[r²SCAN] Nd3Si2O8Cl (space group C2/c): C11 = 162 GPa, C12 = 78.7 GPa, C13 = 94.8 GPa, C22 = 199 GPa, C23 = 84.1 GPa, C33 = 209 GPa
[r²SCAN] SnLaBa (space group I4/mmm): C11 = 56.4 GPa, C12 = 14.1 GPa, C13 = 17.7 GPa, C33 = 62.2 GPa, C44 = 15.2 GPa, C66 = 23.4 GPa
[r2SCAN+rVV10] Sr3Ba3Sb2N2 (space group P63/mmc): C11 = 84.5 GPa, C12 = 18.1 GPa, C13 = 18.5 GPa, C33 = 93.1 GPa, C44 = 30.9 GPa
[r²SCAN] Pt2Ca2Si (space group C2/c): C11 = 174 GPa, C12 = 68.5 GPa, C13 = 70.0 GPa, C22 = 113 GPa, C23 = 55.5 GPa, C33 = 147 GPa